DFT results

formula  space group  system  theory  remark  result
Fe5Si  C2/m  -  DFT-PBEsol  -  unit-cell edge length a 6.800 angstrom; cell length b 3.925 angstrom; cell length c 4.811 angstrom; calculated density 7.948 g/cm³; average nearest-neighbor distance 2.402 angstrom; mean Si–neighbor distance (8 nearest neighbors) 2.405 angstrom
LiCa2PSe  P4/mmm  -  DFT (LDA)  -  volume 24.5 A^3/atom
NaGeH  P21/m  at the lattice parameters of NaSnH  DFT-HSE06  -  calculated E_g 0.00 eV
ordered MgSe0.5Te0.5  P4/mmm  [100], [001] shear strain component = +2.25%  DFT-PBEsol  without LO-TO splitting  ω_max(Γ) 247 cm⁻¹
ordered CdS0.2Te0.8  I-4  -  SG4  -  lowest optical phonon frequency at Γ (imaginary shown as negative) 38.82 cm⁻¹
Rh3Sn  P63/mmc  on the lattice of Ni3Sn  DFT-r2SCAN  -  average nearest-neighbor distance 2.585 angstrom; average of the 12 shortest interatomic distances from the Rh site 2.605 angstrom
CsSnBr3  I4/mcm  -  MACE-MPA-0 (machine-learned potential)  -  lowest optical phonon frequency at Γ (imaginary shown as negative) -31.93 cm⁻¹
ordered MgAl0.75Ga0.25AsO  P1  -  DFT-r2SCAN  -  volume 16.7 A^3/atom
TiMoSSe3  P3m1  -  GFN1-xTB (tight binding)  doubtful: it relaxed to a cell whose proportions differ from the given one's by over 8%  volume 19.2 A^3/atom
AgIrZn2  I-4m2  at the lattice parameters of MgIrZn2  WC  -  D(E) averaged from about 0.2 eV below to about 0.2 eV above E_F 0.434 states/eV per atom; Fermi-surface average of v_F 6.009 10⁵ m/s
Mg4ZnS3Se2  R3m  -  PET-OMAD-S (machine-learned potential)  -  E_form -1.22 eV per atom
W5MoN6  P-6m2  -  DFT-HSE06  -  D(E) averaged from about 0.4 eV below to about 0.4 eV above E_F 0.416 states/eV per atom
VHfS4  P-6m2  -  r2SCAN+D3(BJ)  without LO-TO splitting  ω_max(Γ) 395 cm⁻¹
MgY2Co2  Immm  under 1.5 GPa  PBEsol+DMFT  -  largest screened d-shell local moment in the paramagnetic phase 0.162 μ_B; max. d-shell μ_inst 1.425 μ_B; QP mass enhancement 1.271
TaSnS3Se  P3m1  -  r2SCAN+D3(BJ)  -  calculated density 6.072 g/cm³; average nearest-neighbor distance 2.552 angstrom; unit-cell edge length a 3.476 angstrom; cell length c 12.41 angstrom; average of the 6 shortest interatomic distances from the Sn site 2.574 angstrom
BiSbAs2  R3m  uniaxial [1-100] strain of +1%, laterally clamped  r2SCAN+D3(BJ)  -  D(E) averaged from about 0.2 eV below to about 0.2 eV above E_F 0.145 states/eV per atom; strain-induced change in total energy 0.774 meV/atom; uniaxial normal stress (compression negative) 0.904 GPa